First-principles data

Crystal  Symmetry  System  Functional  Remark  E_surf [J/m^2]
NiGaGe  R-3m, no. 166  (01-15)-oriented surface, without spin polarization  r²SCAN  -  1.16
FePd5  Cmmm, no. 65  (010)-oriented surface  r²SCAN  -  1.64
HfZrSe2S2  P3m1, no. 156  (10-16)-oriented surface  r2SCAN+rVV10  -  0.52
KNiH9C2O10  P-1  (010) surface  r2SCAN+U  may be polar  0.52
RbZnP  P63/mmc, no. 194  (11-24)-oriented surface  r²SCAN  -  0.43
Ta8MoN15  C2/m, no. 12  (010)-oriented surface  r²SCAN  -  1.29
ZnBeGaPN4  Pc, no. 7  (010)-oriented surface  r²SCAN  -  1.56
ThAuIn  F-43m, no. 216  (111)-oriented surface  r²SCAN  may be polar  1.28